Calculated properties

compound	space group	case	method	remark	result
Ta	P4_2/mnm, no. 136	H diffusing interstitially, highest-energy TS for 3D migration, H neighbors: 3 Ta	r2SCAN meta-GGA	-	net Bader charge of hydrogen -0.68 e; H Bader volume 4.5 Å³
amorphous mixed oxide of indium, gallium and zinc in the atomic proportions 2:1:3	-	In atom (bonded to 5 O at 2.02 to 2.24 Å), sample 7, generated by quenching, no defect introduced	r2SCAN with semicore states	such values missed their lab check, which had only other elements; a learned potential made the glass; the sign means little, as η is near 1	¹¹⁵In quadrupole coupling C_Q (eQV_zz/h) -251 MHz
Al2SbAs	P-4m2, no. 115	interstitial B atom (B_i), alloy with an ordered atomic arrangement	DD-RSH-CAM	-	minimum B–Al interatomic distance in charge state +1 1.99 angstrom; minimum B–As interatomic distance in charge state 0 1.92 angstrom; minimum B–As interatomic distance in charge state -1 1.96 angstrom
adsorbate-free Si(001)-(2×1)	-	reaction PH3(g) → PH2* + H* (dissociative adsorption) at neighbouring atoms of two dimers in one row (bare Ge and bare Ge), cell cross-section 2.36 nm² parallel to the surface	HSE06-D3(BJ)//r2SCAN+rVV10	r2SCAN+rVV10 missed its lab check on barriers; a state with two lone dangling bonds may have a lower, spin-polarized form; the adsorbed state is at another site	activation barrier relative to the adsorbed state 0.97 eV
HfZrO4	Pc, no. 7	substitutional La impurity at the Zr site complexed with a substitutional Al impurity at the Zr site (La_Zr–Al_Zr), polar orthorhombic phase, Hf and Zr in alternate (001) planes, charge -1, spin 1/2, about C1 symmetry, nucleus: Al with 4 O at 1.82 to 1.87 Å, part of the defect, 2.82 Å from the atom with the most spin	PBEsol on HSE06 geometries	this charge is never the stable one; the isotropic part lacks core polarization	isotropic hyperfine parameter a for ²⁷Al -9.87 MHz; ²⁷Al dipolar hyperfine coupling b (A∥ = a_iso + 2b) 0.75 MHz
a free-standing (110) film of 6 cation layers cut from tetragonal (P42/nmc) ZrO2	-	indexed on a 3.6 × 3.6 × 5.2 Å cell, with 2 HF taken up on each face per 26 Å² cell	HSE06 on r2SCAN+rVV10 geometries	not checked against measurements; it may have no barrier to the lower form; only metastable	surface energy σ (mean of both faces, relative to the crystal and free HF at 0 K) -0.92 J m-2; energy measured from the monoclinic (P21/c) bulk and a reservoir of free HF at 0 K -158.4 meV per cation
A-La2O3	-	interstitial Co atom (Co_i)	HSE06 hybrid DFT	a lower state may be missing; the carriers may be the host's own; a charge may not be stable; a further charge may be stable; this method missed its lab check	most positive stable charge state 5 e
an O vacancy in amorphous In-Nb oxide (In:Nb = 5:1)	-	Fermi level at the conduction band minimum, against ½O2	r2SCAN meta-GGA	a learned potential made the glass; not checked against measurements; single trapped electrons weren't searched, and may be lower in hybrids	σ of the defect formation energy E^f over all sampled sites for q = +2 0.45 eV